* one O2 molecule on free-standing nanoporous monolayer h-BN (one six-atom ring removed, 6 rim atoms each terminated by one H), noncovalently adsorbed: r2SCAN+rVV10 (remark: the molecule can also react with the sheet) O-O bond length in the molecule 1.224 Å, displacement of the most displaced sheet atom 0.32 Å, total magnetic moment 2 μ_B
* Al, P_{Al} center: DFT (PBEsol) (remark: this method missed its lab check) ΔEf at a hydrostatic volume change ΔV/V0 = -1.5% -20 meV, ΔEf at a hydrostatic volume change ΔV/V0 = +1.5% 19 meV, ΔEf at -2% biaxial strain in the (111) plane -34 meV, ΔEf at +2% biaxial strain in the (111) plane 27 meV, change in defect formation energy at -1% strain under uniaxial stress along [100] -1 meV, change in defect formation energy at +1% strain under uniaxial stress along [100] 7 meV
* HfO2(001) (monoclinic, clean surface), Al atom (in C2H6Al; bonded to 2 C, and to 2 O of the surface) of reacted AlMe3 (split into C2H6Al (on Hf and O) and CH3 (on Hf)), adsorbate coverage of 0.95 per nm²: PBEsol ΔSCF on r2SCAN+rVV10 geometries (remark: not checked against measurements; the surface is metastable, as it has a lower form; other products may be lower) EB(Al 2p3/2) − EB(Al 2p3/2, Al bonded to 3 C in gaseous AlMe3) -0.59 eV
* amorphous In-Ga-Zn oxide (In:Ga:Zn = 1:1:2), O atom (bonded to 1 Ga and 2 Zn at 1.84 to 1.93 Å) (the higher in coupling of 2 such), defect-free, quenched sample 5: LAK on r2SCAN geometries (remark: such values missed their lab check; a learned potential made the glass) C_Q(¹⁷O) 4.04 MHz
* the reaction Ti(N(CH3)2)2(CH3)Cl* → Ti(N(CH3)2)2Cl* + CH3* on Al-terminated γ-TiAl(110): harmonic transition-state theory on r2SCAN+rVV10//rev-vdW-DF2 (remark: the same calculation in rev-vdW-DF2 missed its lab check on barriers; the slab's lower magnetic state isn't used) log10(kf/s⁻¹) at 200 °C 6.8, log10(kf/s⁻¹) at 300 °C 8.0, log10(kf/s⁻¹) at 400 °C 8.8, log10 kb (s⁻¹ per site, unit coverages) at 300 °C 5.5
* amorphous In-Ga-Zn-O (In:Ga:Zn = 3:1:2), Zn atom (bonded to 5 O; 3.76 Å from the defect) at an O vacancy holding one H (charge -1; as H on metal; the missing O was bonded to 2 In and 2 Zn; nearest metals In at 1.3 Å, In at 1.7 Å, In at 2.8 Å, Zn at 3.8 Å and Ga at 3.8 Å): r2SCAN meta-GGA (remark: not checked against measurements; a learned potential made the glass; metals trap two of the electrons, and in HSE06 such forms are almost never as stable as charge +1; without the cell's charged background, about 0.2 eV higher per unit of positive charge; with the core hole its sign may differ) initial-state contribution to the Zn 1s binding energy shift from the average over Zn atoms in the defect-free film -0.59 eV, ΔEB(Zn 1s, initial state) with respect to the same site in the defect-free cell -0.15 eV
* the reaction SiCl2SiCl3* → SiCl3* + SiCl2* on Si-terminated tetragonal MoSi2(112) precovered with 3.2 CH per nm², 1.24 nm² cell: harmonic transition-state theory on r2SCAN+rVV10//rev-vdW-DF2 (remark: the same calculation in rev-vdW-DF2 missed its lab check on clean surfaces' barriers; the surface itself rearranges; the barrier may be too high, as the path starts above the reactants' lowest state) log10 kb (s⁻¹ per site, unit coverages) at 300 °C -2.5
* fragmentation of an isolated Mo(CO)(PF3) molecule into Mo(CO)⁻ and PF3 upon electron attachment: ωB97M-V//ωB97X-D3(BJ) (remark: not checked against measurements; a ground state's spin is unsure; spin-contaminated) minimum energy thermochemically required for the reaction at 0 K 0.58 eV
* cleavage of the SiOBr–F bond in gas-phase SiOFBr: CCSD(T)//ωB97X-D3(BJ) (remark: not checked against measurements) BDE(0 K) 6.09 eV
* gas-phase dissociative ionization e⁻ + CrO2Me2 → Cr(O)Me2 + O⁺ + 2 e⁻: r2SCAN-D4//ωB97X-D3(BJ) (remark: not checked against measurements; the double hybrid and the other functionals disagree) minimum energy thermochemically required for the reaction at 0 K 19.37 eV
* CuAl2 (I4/mcm, tetragonal), Zn_{Al} center: DFT (PBEsol) (remark: not checked against measurements) defect formation energy relative to the lowest-energy Zn site at the Cu-rich limit where a native defect becomes spontaneous 0.00 eV, defect formation energy relative to the lowest-energy Zn site at the Al-rich limit where a native defect becomes spontaneous 0.60 eV, formation energy relative to the most stable Zn site, at the midpoint of the chemical potential range 0.00 eV
* layered hexagonal Al0.75Sc0.25N alloyed with Y (16.7% of the cation sublattice), flat layers imposed, film constrained in plane to the (0001) net of the wurtzite phase, equibiaxial strain -1%, alloy modeled by one Al28Sc12Y8N48 SQS: r2SCAN+rVV10 (remark: not checked against measurements) ΔE vs. wurtzite film 294.9 meV per formula unit
* InGaZnO4 quenched into the amorphous state at 3 K ps⁻¹, O atom (bonded to 3 In and 1 Ga at 2.05 to 2.45 Å), defect-free quenched configuration #8: HSE06 on r2SCAN geometries (remark: such values missed their lab check; a learned potential made the glass) C_Q(¹⁷O) 1.95 MHz
* L12 ScGa3 (Pm-3m, cubic), grain-boundary-free, perfectly rough surfaces (p = 0), orientationally averaged: PBEsol + a Boltzmann size-effect model (remark: not checked against measurements; its bulk resistivity comes from a calculation that missed its lab check) ρ(295 K) of a square wire, w = h = 5 nm 30.0 μΩ cm, ρ(295 K) of a square wire, w = h = 10 nm 20.8 μΩ cm, ρ(295 K) of a square wire, w = h = 20 nm 16.2 μΩ cm, ρ(295 K) of a square wire, w = h = 50 nm 13.5 μΩ cm
* amorphous In-Ga-Zn-O (In:Ga:Zn = 1:2:1), Ga atom (bonded to 4 O; 2.83 Å from the defect) at an O vacancy (charge +2; the missing O was bonded to 3 Ga; nearest metals Ga at 2.5 Å, Ga at 2.6 Å, Ga at 2.8 Å, Zn at 3.5 Å and Ga at 3.6 Å): HSE06 on r2SCAN geometries (remark: such values missed their lab check; a learned potential made the glass; includes a lasting rearrangement of the glass) quadrupole interaction constant C_Q of the ⁷¹Ga nucleus 34.6 MHz
* gas-phase reaction AlH2(acac) → AlH(acac) + H, acac: acetylacetonate: a collision-limit estimate on CCSD(T)//PBE0-D3(BJ) with Lindemann falloff (remark: not checked against measurements) upper bound on the rate constant as log10(k/s⁻¹), 300 °C, 100 Pa N2 -14.3